orthorhombic NiPt [Pmmm, #47] | DFT (r2SCAN) | theoretical band gap 0.0 eV [experiment: Pt0.5Ni0.5 (alloy, disordered fcc, Fm-3m): band gap = 0 eV (a metal, no gap)]
monoclinic C10H18O6 [P2_1/c, #14] | hybrid DFT (HSE06) | theoretical band gap 7.4 eV